## orthorhombic KInS [Cmcm, no. 63], (001) face, 12.0 Å film
HISS results
calculated VBM–CBM gap: 1.28 eV

## TiNbSi [Ima2]
r2SCAN results
calculated VBM–CBM gap: 0.00 eV

## trigonal ordered Hf0.25Ti0.75Se2 [P-3m1, no. 164]
rev-vdW-DF2 results
calculated VBM–CBM gap: 0.00 eV

## monoclinic SnPb2CdTe4 [P2/m, no. 10]
PBEsol results
calculated VBM–CBM gap: 0.00 eV

## monoclinic CaPdGe [P21/c, no. 14]
r2SCAN results
calculated VBM–CBM gap: 0.00 eV

## tetragonal La2Pd2In [P4/mbm, no. 127], (100) face, 3.9 Å film
r2SCAN+SOC results
calculated VBM–CBM gap: 0.00 eV

## orthorhombic PtZn3 [Pmmn, no. 59], (100) face, 4.4 Å film
optB88-vdW results
calculated VBM–CBM gap: 0.00 eV

## rhombohedral BaMgAuZn [R3m, no. 160]
HSE06 results
calculated VBM–CBM gap: 0.00 eV

## Cu2P, (111) thin film, about 12 Å thick, with Au for the outermost Cu
HSE06 results
calculated VBM–CBM gap: 0.00 eV

## Ti2ZnSn [I4/mmm], (100) surface, 8.0 Å film
rev-vdW-DF2 results
calculated VBM–CBM gap: 0.00 eV

## tetragonal Y3Ge2 [P4/mbm, no. 127], (100) face, 7.5 Å film
HSE06 results
calculated VBM–CBM gap: 0.00 eV

## Pb6S5Te [P2/m], (110) surface, 3.7 Å film
PBEsol results
calculated VBM–CBM gap: 0.50 eV

## monoclinic YAu3Ga2 [C2/m, no. 12], (110) face, 8.5 Å film
LDA results
calculated VBM–CBM gap: 0.00 eV

## tetragonal HfZr3NbN5 [I4mm, no. 107], (110) face, 9.0 Å film
HSE06 results
calculated VBM–CBM gap: 0.00 eV

## hexagonal CaPtSn [P-62m, no. 189], (10-10) face, 6.4 Å film
HSE06 results
calculated VBM–CBM gap: 0.00 eV

## orthorhombic W2Si [Fddd, no. 70], (010) face, 8.4 Å film
N12 results
calculated VBM–CBM gap: 0.00 eV